{"formula": "SnGe4S2Se3", "sg": "R3m", "case": "(11-20) surface, 5.9 Å film", "xc": "HSE06", "remark": "doubtful: the cells may differ in a second way, such as a distortion that only some of them made, so their differences needn't come from the stated change", "calculated smallest direct gap [eV]": 0.988}
{"formula": "HgTeCl", "sg": "P1̄, #2", "case": "2D sheet, 3 layers", "xc": "r²SCAN+D3(BJ)", "mean distance to the nearest neighbour [Å]": 2.622, "height between the outermost atoms [Å]": 14.78, "mean spacing of the layers [Å]": 5.761}
{"formula": "rhombohedral LaNiO₃", "xc": "PBEsol", "density of states within about 0.4 eV of the Fermi level [states/eV per atom]": 0.396, "spin polarisation near the Fermi level [%]": -10.44, "largest spin moment on one atom [μB]": 0.188}
{"formula": "ordered PbS₀.₃₇₅Se₀.₃₇₅Te₀.₂₅", "sg": "Pm, #6", "xc": "HSE06", "calculated widest gap near the Fermi level [eV]": 0.899, "calculated gap between filled and empty levels [eV]": 0.899}